Simulation summary

| Formula | Space group | Case | Theory | Remark | Result |
|---|---|---|---|---|---|
| TaMoCN | Pmm2 | - | hybrid DFT (HSE06) | - | electronic DOS in a window of about ±0.2 eV centered on the Fermi energy 0.059 states/eV per atom |
| Lu2S2Te | Immm | - | DFT-PBEsol | doubtful | electron effective mass m* 0.56 m₀ |
| RbCl₂F | P4/mmm, #123 | - | DFT (r2SCAN) | - | lowest Γ-point phonon frequency excluding acoustic modes (imaginary reported as negative) 56.89 1/cm |
| chalcopyrite AgAlSe2 | I-42d | - | PET-OMAD-S (machine-learned potential) | - | κ_l,avg (300 K) 0.825 W m⁻¹ K⁻¹; basal-plane (⊥ c) lattice thermal conductivity at T = 300 K 0.843 W m⁻¹ K⁻¹; lattice contribution to the c-axis thermal conductivity at 300 K 0.789 W m⁻¹ K⁻¹; lattice thermal conductivity (κ_xx + κ_yy + κ_zz)/3 at 300 K with one isotope per element 0.828 W m⁻¹ K⁻¹ |
| Mg2HgSn | Fm-3m | - | PET-MAD-S 1.6 (machine-learned potential) | - | atomic volume 22.0 Å³ per atom |
| Ti₆Sc₂O | P3̄m1, #164 | - | DFT (LDA) | - | electronic DOS in a window of about ±0.2 eV centered on the Fermi energy 1.038 states/eV per atom |
| Ba2AlTaO6 | Fm-3m | - | DFT-PBEsol | - | Poisson's ratio (Hill) 0.252; polycrystalline longitudinal sound velocity 6.417 km s⁻¹; speed of sound (shear waves, polycrystal) 3.696 km s⁻¹; Debye characteristic temperature from elastic data 526.3 K |
| ScGaAlN₃ | Imm2, #44 | under uniaxial strain of -0.75% in the [010] direction | DFT (r2SCAN) | - | atomic volume 9.8 Å³ per atom |